compound & symmetry & case & functional & remark & E$_{form}$ [eV] \\
\hline
W$_2$Se$_3$Te & P-6m2 & neutral Se self-interstitial, 48-atom cell, μ$_i$ = μ$_i$(pure element) & rVV10 & doubtful: the cell, or its vacuum, may be too small for this result & 1.66 \\